MoAsP in Pmn21
functional: HSE06 hybrid DFT
remark: doubtful: it includes the strain energy of another functional's geometry
energy of mixing from MoAs2 and MoP2 in the P-6m2 structure: 10.29 meV/atom